First-principles data

MoS2 (molybdenum disulphide), 2D form, biaxial strain ε∥ = +1.2% by HSE06@PBE => theoretical energy gap 1.9 eV